At the r²SCAN level, Zn_{i} in MgAl2O4 spinel shows a Bader charge of the Zn atom (defect charge +2) of 1.29 e, a Bader charge of the Zn atom (defect charge 0) of 0.02 e and a Bader charge of the Zn atom (defect charge -2) of -0.77 e.